First-principles data

chalcopyrite zinc silicon diphosphide (space group I4̄2d, No. 122) by r2SCAN+rVV10 -> formation energy from the elements -0.4 eV atom⁻¹ [experimental value: formation enthalpy -123.9 kJ/mol]